Calculated properties

compound & space group & theory & plasma frequency [eV] & rms Fermi velocity [×10⁵ m/s] & resistivity times mean free path [×10⁻¹⁶ Ω m²] & lowest plasma frequency [eV] & highest plasma frequency [eV] & resistivity times mean free path along best axis [×10⁻¹⁶ Ω m²] \\
\hline
MoRh2Pt & Amm2 & r²SCAN & 3.39 & 2.73 & 13.2 & 3.08 & 3.59 & 12.1 \\
ScFePd6 & P4/mmm & r²SCAN & 4.04 & 4.05 & 14.7 & 3.74 & 4.17 & 13.8 \\
Cu$_2$PtSc$_3$ & P-3m1, no. 164 & r²SCAN & 4.19 & 4.32 & 12.7 & 4.17 & 4.25 & 12.4 \\
Mn$_3$GeC & I4/mcm, no. 140 & r²SCAN & 1.95 & 2.50 & 39.3 & 1.74 & 2.04 & 38.7 \\